Computed values

germanous oxide (GeO) in P2<sub>1</sub>2<sub>1</sub>2<sub>1</sub>, #19
functional: HSE06
theoretical minimum direct energy gap: 1.66 eV
theoretical energy gap including spin-orbit interaction: 1.64 eV